HSE06 on r²SCAN geometries run on a-Ga-Zn-O (cation ratio Ga:Zn = 1:5), Zn atom (bonded to 4 O; 2.96 Å from the defect) at interstitial H (charge -1; as a hydroxyl; nearest metals Zn at 2.5 Å, Zn at 2.6 Å, Zn at 2.7 Å, Zn at 3.0 Å and Zn at 3.0 Å) (remark: such values missed their lab check; a learned potential made the glass; it may ionize in a larger cell; metals trap two of the electrons, and in HSE06 such forms are almost never as stable as charge +1) finished: ⁶⁷Zn NQCC (C_Q) = 28.0 MHz
LAK on r²SCAN geometries run on low-density non-crystalline InGaZnO₄ (mass density 4.75 g/cm³), Zn atom (bonded to 4 O; 3.20 Å from the defect) at an O vacancy holding one H (charge -1; as H on metal; the missing O was bonded to 1 In and 3 Zn; nearest metals Zn at 1.7 Å, In at 2.0 Å, Zn at 2.3 Å, Zn at 3.1 Å and Zn at 3.2 Å) (remark: such values missed their lab check; a learned potential made the glass; it may ionize in a larger cell; metals trap two of the electrons, and in HSE06 such forms are almost never as stable as charge +1) finished: ⁶⁷Zn NQCC (C_Q) = 14.0 MHz
LAK on r²SCAN geometries run on amorphous indium gallium zinc oxide with an atomic ratio of In:Ga:Zn = 2:1:1, Zn atom (neighbours O at 1.87, 2.06, 2.20 and 2.20 Å; H at 1.90 Å; nearest metal Ga at 2.85 Å; 1.9 Å from the defect) at an O vacancy holding two H (charge 0; as two H on metals; the missing O was bonded to 2 In and 2 Zn; nearest metals Zn at 2.0 Å, In at 2.1 Å, In at 2.2 Å, Zn at 2.5 Å and Zn at 3.4 Å) (remark: such values missed their lab check; a learned potential made the glass) finished: ⁶⁷Zn NQCC (C_Q) = -32.0 MHz, electric field gradient asymmetry parameter = 0.85
LAK on r²SCAN geometries run on amorphous indium gallium zinc oxide with an atomic ratio of In:Ga:Zn = 1:3:6, Zn atom (neighbours O at 1.82, 1.91 and 1.94 Å; nearest metal Zn at 2.87 Å; 2.49 Å from the defect) at interstitial H (charge +1; as a hydroxyl; nearest metals Zn at 2.4 Å, Zn at 2.5 Å, Zn at 2.5 Å, Zn at 2.6 Å and Ga at 2.8 Å) (remark: such values missed their lab check; a learned potential made the glass) finished: ⁶⁷Zn NQCC (C_Q) = 55.6 MHz, electric field gradient asymmetry parameter = 0.39
r²SCAN run on amorphous indium gallium zinc oxide with an atomic ratio of In:Ga:Zn = 5:1:3, Zn atom (bonded to 4 O; 2.60 Å from the defect) at interstitial H (charge -1; as a hydroxyl; nearest metals Zn at 2.6 Å, In at 2.8 Å, In at 2.9 Å, In at 3.1 Å and In at 3.1 Å) (remark: such values missed their lab check; a learned potential made the glass; metals trap two of the electrons, and in HSE06 such forms are almost never as stable as charge +1; includes a lasting rearrangement of the glass) finished: ⁶⁷Zn NQCC (C_Q) = 26.0 MHz, electric field gradient asymmetry parameter = 0.85
r²SCAN run on amorphous In-Zn oxide (In:Zn = 1:1), Zn atom (bonded to 4 O; 3.21 Å from the defect) at interstitial H (charge -1; as H on metal; nearest metals Zn at 1.6 Å, Zn at 1.8 Å, In at 2.6 Å, In at 2.8 Å and Zn at 3.2 Å) (remark: such values missed their lab check; a learned potential made the glass; usually not the lowest form at this charge; includes a lasting rearrangement of the glass) finished: ⁶⁷Zn NQCC (C_Q) = 30.9 MHz, electric field gradient asymmetry parameter = 0.10
HSE06 on r²SCAN geometries run on a-Ga-Zn-O (cation ratio Ga:Zn = 1:1), Zn atom (bonded to 4 O; 3.57 Å from the defect) at an O vacancy holding one H (charge +1; as H on metal; the missing O was bonded to 2 Ga and 2 Zn; nearest metals Zn at 1.6 Å, Zn at 1.9 Å, Ga at 3.1 Å, Zn at 3.1 Å and Ga at 3.2 Å) (remark: such values missed their lab check; a learned potential made the glass; includes a lasting rearrangement of the glass) finished: ⁶⁷Zn NQCC (C_Q) = 15.4 MHz
r²SCAN run on amorphous indium gallium zinc oxide with an atomic ratio of In:Ga:Zn = 1:1:4, Zn atom (bonded to 4 O; 2.08 Å from the defect) at an O vacancy (charge +2; the missing O was bonded to 4 Zn; nearest metals Zn at 2.0 Å, Zn at 2.1 Å, Zn at 2.2 Å, Zn at 2.8 Å and Zn at 3.3 Å) (remark: such values missed their lab check; a learned potential made the glass) finished: ⁶⁷Zn NQCC (C_Q) = 39.2 MHz, electric field gradient asymmetry parameter = 0.28